Computed values

amorphous Si3N4 film surface with NH2 and NH site densities of 4.3 and 4.3 nm⁻², respectively, reaction N-H* + Ru(PhEt)(Et-chd) → N-Ru(Et-chd)(PhEt·H)* (Ru(PhEt)(Et-chd) = (1-ethyl-1,4-cyclohexadiene)(ethylbenzene)ruthenium), cell footprint 1.16 nm² / r2SCAN+rVV10 (remark: its edge-sharing tetrahedra may be unusually reactive; one patch of a glass that a learned potential made; the reference surface relaxed to a lower form; the slab has a lower form) / product-state length of the newly formed H–C bond 1.09 Å / product-state length of the newly formed Ru–N bond 2.17 Å
a-TiO2 with a surface OH coverage of 4.1 per nm², reaction O-H* + Ru(PhEt)(Et-chd) → O-Ru(Et-chd)(PhEt·H)* (Ru(PhEt)(Et-chd) = (1-ethyl-1,4-cyclohexadiene)(ethylbenzene)ruthenium), cell footprint 1.46 nm² / r2SCAN+rVV10 (remark: one patch of a glass that a learned potential made) / product-state length of the newly formed H–C bond 1.09 Å / product-state length of the newly formed Ru–O bond 2.09 Å
2×1-reconstructed Si(100) with both atoms of each dimer terminated by one H apiece, reaction Si-H* + Ru(chd)(CO)3 → Si-Ru(CO)3(chd·H)* (Ru(chd)(CO)3 = tricarbonyl(1,3-cyclohexadiene)ruthenium), cell footprint 1.18 nm² / r2SCAN+rVV10 / product-state length of the newly formed H–C bond 1.21 Å / product-state length of the newly formed Ru–Si bond 2.56 Å
a-SiO2 with a surface OH coverage of 4.1 per nm², reaction O-H* + Ru(C6H6)(chd) → O-Ru(C6H6)(chd·H)* (Ru(C6H6)(chd) = (benzene)(1,3-cyclohexadiene)ruthenium), cell footprint 1.45 nm² / r2SCAN+rVV10 (remark: one patch of a glass that a learned potential made; the slab has a lower form) / product-state length of the newly formed H–C bond 1.09 Å / product-state length of the newly formed Ru–O bond 2.16 Å
amorphous Ta2O5 with 4.7 OH per nm², reaction O-H* + Mo(PhEt)2 → O-Mo(PhEt)(PhEt·H)* (Mo(PhEt)2 = bis(ethylbenzene)molybdenum), 1.27 nm² cell / r2SCAN+rVV10 (remark: one patch of a glass that a learned potential made; the path runs on past a lower product; the slab has a lower form) / product-state length of the newly formed H–C bond 1.09 Å / product-state length of the newly formed Mo–O bond 2.27 Å